First-principles data

- Fe Σ5(310) grain boundary co-doped with B and Mo: our DFT code (PBE) solute segregation energy ΔE_seg -1.45 eV per solute, strengthening/embrittling energy (positive if embrittling) -0.819 eV per solute, excess volume per GB area ΔV/A 0.948 Å
- B-segregated Σ5(210) GB in Fe: our DFT code (PBE) solute segregation energy ΔE_seg -2.75 eV per solute, strengthening/embrittling energy (positive if embrittling) -1.07 eV per solute, ΔE_seg of the most weakly bound solute -2.75 eV, excess volume per GB area ΔV/A 0.523 Å
- Σ3(111) grain boundary in iron decorated with titanium and zirconium: our DFT code (PBE) solute segregation energy ΔE_seg -0.977 eV per solute, excess volume per GB area ΔV/A 1.54 Å
- Σ3(111) grain boundary in iron decorated with tungsten and zirconium: our DFT code (PBE) solute segregation energy ΔE_seg -0.966 eV per solute, excess volume per GB area ΔV/A 1.49 Å
- Fe Σ5(210) with Hf: VASP (PBEsol) solute segregation energy ΔE_seg -1.16 eV per solute, ΔE_seg of the most weakly bound solute -1.16 eV, excess volume per GB area ΔV/A 1.06 Å
- B-segregated Σ5(310) GB in Co: our DFT code (PBE) solute segregation energy ΔE_seg -1.50 eV per solute, strengthening/embrittling energy (positive if embrittling) -0.600 eV per solute, ΔE_seg of the most weakly bound solute -1.50 eV, excess volume per GB area ΔV/A 0.374 Å
- Σ3(112) Nb GB doped with two C atoms: DFT-PBE solute segregation energy ΔE_seg -0.501 eV per solute, strengthening/embrittling energy (positive if embrittling) -0.281 eV per solute, ΔE_seg of the most weakly bound solute -0.643 eV
- B-doped Nb Σ3(111) grain boundary: VASP (PBEsol) solute segregation energy ΔE_seg -1.31 eV per solute, strengthening/embrittling energy (positive if embrittling) -1.04 eV per solute, ΔE_seg of the most weakly bound solute -1.31 eV, excess volume per GB area ΔV/A 0.374 Å